{"formula": "Cd2Hg2SSe3", "sg": "P3m1", "xc": "hybrid DFT (HSE06)", "calculated energy band gap [eV]": 0.57}